Simulation summary

Mg5ZnO6 in P-3m1, +2.25% biaxial strain in the (0001) plane, other dimensions held | HSE06+BSE | Eb (lowest direct exciton): 0.634 eV | BSE refractive index at 589 nm: 1.918
Mg3CdO4 in Pmmm, on the lattice of Mg3ZnO4 | HSE06+BSE | Eb (lowest direct exciton): 0.591 eV | BSE refractive index at 589 nm: 1.901
RbSc2Cl7 in Cmmm, +3% biaxial strain in the (001) plane | G0W0+BSE | Eb (lowest direct exciton): 0.977 eV | BSE refractive index at 589 nm: 1.851
KNbO3 in No. 148 | HSE06+BSE | Eb (lowest direct exciton): 1.349 eV | lowest dipole-allowed exciton energy: 4.477 eV | BSE refractive index at 589 nm: 2.074; vs observed: KNbO3 (Amm2): refractive index = 2.33 (at 633 nm)
HfTiO4 in No. 141, in the unit cell of HfSiO4 | HSE06+BSE | Eb (lowest direct exciton): 0.545 eV | BSE refractive index at 589 nm: 2.164; vs observed: HfTiO4 (orthorhombic, Pbcn): refractive index = 2.2 (film, at 550 nm, annealed, XPS Hf:Ti 0.38:0.62)
Li2HgCl3I in P1 | HSE06+BSE | Eb (lowest direct exciton): 1.242 eV | lowest dipole-allowed exciton energy: 2.288 eV
cubic Cs2AgBiCl6 | G0W0+BSE | Eb (lowest direct exciton): 0.828 eV | BSE refractive index at 589 nm: 1.996
KN3 in P4/mmm | HSE06+BSE | Eb (lowest direct exciton): 2.910 eV
M-type LuTaO4, -2.4% (001) biaxial strain | HSE06+BSE (remark: doubtful) | Eb (lowest direct exciton): 0.698 eV | lowest dipole-allowed exciton energy: 5.211 eV | BSE refractive index at 589 nm: 2.204
Li2SrBr4 in C2/m | HSE06+BSE | Eb (lowest direct exciton): 0.677 eV | lowest dipole-allowed exciton energy: 5.142 eV | BSE refractive index at 589 nm: 1.852
h-BN, +1.2% shear, axes [11-20] and [0001] | G0W0+BSE | Eb (lowest direct exciton): 0.845 eV | lowest dipole-allowed exciton energy: 5.728 eV | BSE refractive index at 589 nm: 2.103; vs observed: unstrained BN (3-coordinated, P63/mmc): refractive index = 1.952 (at 589 nm, mean over crystal directions); unstrained BN (hBN, P63/mmc): exciton binding energy = 149 meV (single crystal, optical absorption and cathodoluminescence)
wolframite-type GaTaO4 in P2/c, +1% uniaxial strain along [100] | HSE06+BSE (remark: doubtful: the k-points may have missed a band edge, or a crossing of bands) | Eb (lowest direct exciton): 0.560 eV
Zr2SiGeO8 in No. 119, -1% (110) biaxial strain | G0W0+BSE | Eb (lowest direct exciton): 0.855 eV | lowest dipole-allowed exciton energy: 6.705 eV | BSE refractive index at 589 nm: 2.025
Al2TeSe4 in No. 87, uniaxial strain ∥ [110]: -3%, transverse dimensions constant | G0W0+BSE (remark: doubtful: the k-mesh, or the interpolation on it, may be too coarse) | Eb (lowest direct exciton): 0.354 eV
MgCd2F6 in No. 162, in the unit cell of MgZn2F6 | HSE06+BSE | Eb (lowest direct exciton): 1.315 eV | BSE refractive index at 589 nm: 1.602
SiGeO4 in No. 82 | HSE06+BSE | Eb (lowest direct exciton): 1.414 eV | BSE refractive index at 589 nm: 1.629
PS in No. 15, pressure: 1 GPa | HSE06+BSE | Eb (lowest direct exciton): 0.493 eV | lowest dipole-allowed exciton energy: 2.442 eV
Ta2O5 in No. 65, pressure: 4.5 GPa | HSE06+BSE | Eb (lowest direct exciton): 0.509 eV | BSE refractive index at 589 nm: 2.360; vs observed: Ta2O5 (phase not stated) at ambient pressure: refractive index = 2.28 (at 400 nm)
YSc3O6 in No. 148 | HSE06+BSE | Eb (lowest direct exciton): 0.706 eV | lowest dipole-allowed exciton energy: 5.239 eV | BSE refractive index at 589 nm: 2.097
H4NF-I, pressure: 9 GPa | HSE06+BSE | Eb (lowest direct exciton): 1.494 eV | lowest dipole-allowed exciton energy: 7.181 eV | BSE refractive index at 589 nm: 1.461; vs observed: H4NF (solid, P63mc) at ambient pressure: refractive index = 1.315 (at 589 nm, hexagonal)
GaAlB3N5 in No. 160 | HSE06+BSE | Eb (lowest direct exciton): 0.486 eV | lowest dipole-allowed exciton energy: 4.153 eV | BSE refractive index at 589 nm: 2.190
ZnHOF in No. 160, space group Cm before optimization | G0W0+BSE | Eb (lowest direct exciton): 0.725 eV | lowest dipole-allowed exciton energy: 5.466 eV | BSE refractive index at 589 nm: 1.611
ScNbO4 in No. 12 | G0W0+BSE | Eb (lowest direct exciton): 0.767 eV | lowest dipole-allowed exciton energy: 4.901 eV | BSE refractive index at 589 nm: 2.135
CsSrF3 in No. 161, in the unit cell of CsBaF3 | G0W0+BSE | Eb (lowest direct exciton): 1.612 eV | lowest dipole-allowed exciton energy: 7.476 eV | BSE refractive index at 589 nm: 1.488
GaCl3 in No. 2, pressure: 3 GPa | G0W0+BSE | Eb (lowest direct exciton): 0.891 eV | lowest dipole-allowed exciton energy: 5.580 eV | BSE refractive index at 589 nm: 1.897
AlGa2AsO7 in No. 8, in the unit cell of AlGa2PO7 | HSE06+BSE | Eb (lowest direct exciton): 0.660 eV | BSE refractive index at 589 nm: 1.834
double perovskite Ba2CdWO6 | HSE06+BSE | Eb (lowest direct exciton): 1.014 eV | lowest dipole-allowed exciton energy: 4.118 eV | BSE refractive index at 589 nm: 2.256
alpha-AlAsO4 | HSE06+BSE | Eb (lowest direct exciton): 1.507 eV | lowest dipole-allowed exciton energy: 5.316 eV | BSE refractive index at 589 nm: 1.660; vs observed: refractive index = 1.596 (trigonal, at 589.6 nm)
alpha-cristobalite SiO2 in P41212 | G0W0+BSE | Eb (lowest direct exciton): 1.299 eV | BSE refractive index at 589 nm: 1.474; vs observed: refractive index = 1.48 (α-cristobalite, at 589 nm, single value listed); SiO2 (α-quartz, P3121): exciton binding energy = 0.6 eV (single crystal, approximate, absorption edge minus first exciton peak)
YNbO4 in No. 13 | HSE06+BSE | Eb (lowest direct exciton): 1.081 eV | lowest dipole-allowed exciton energy: 4.775 eV | BSE refractive index at 589 nm: 2.240
RbK2H2F in No. 139, -0.75% (001) biaxial strain | HSE06+BSE | Eb (lowest direct exciton): 1.227 eV | lowest dipole-allowed exciton energy: 3.737 eV | BSE refractive index at 589 nm: 1.814
ZrSi2O6 in C2/m | HSE06+BSE | Eb (lowest direct exciton): 0.772 eV | lowest dipole-allowed exciton energy: 4.888 eV | BSE refractive index at 589 nm: 2.029